DFT results

[PBEsol] In6S7 (P21/m, no. 11), +1.5% biaxial strain in (001), no Poisson relaxation: energy relative to the unstrained structure = 3.368 meV atom⁻¹, direction-averaged in-plane stress σip (positive for tension) = 1.618 GPa
[r2SCAN] SC16 GaAs, -1.5% axial strain in the [111] direction: energy relative to the unstrained structure = 1.752 meV atom⁻¹, applied uniaxial stress (σ > 0 for tension) = -1.839 GPa
[PBEsol] SrCu6F8 (R-3, no. 148), +1.5% (0001) biaxial strain: energy relative to the unstrained structure = 0.836 meV atom⁻¹, direction-averaged in-plane stress σip (positive for tension) = 1.011 GPa
[r2SCAN] Zr8Co2N (C2/m, no. 12), +2.4% axial strain in the [010] direction: energy relative to the unstrained structure = 4.975 meV atom⁻¹, applied uniaxial stress (σ > 0 for tension) = 3.690 GPa